zinc-blende SeZn [F-43m, No. 216], -3% equibiaxial strain in (001) by HSE06@PBE -> calculated VBM–CBM gap 2.1 eV; vs measured: unstrained SeZn (sphalerite, F-43m): band gap 2.58 eV (at Γ)
HfO8TiZr2 [C222, No. 21], -1% equibiaxial strain in (001) by GW (G0W0 from PBE) -> calculated VBM–CBM gap 4.8 eV
HfPb2S6Ti [Pmm2, No. 25] by DFT (r2SCAN) -> calculated VBM–CBM gap 0.9 eV
wurtzite MgSe, shear strain of +1.8% between the [0001] and [11-20] directions by HSEsol -> calculated VBM–CBM gap 3.5 eV; vs measured: unstrained MgSe (zinc blende, F-43m): band gap 4.05 eV (300 K)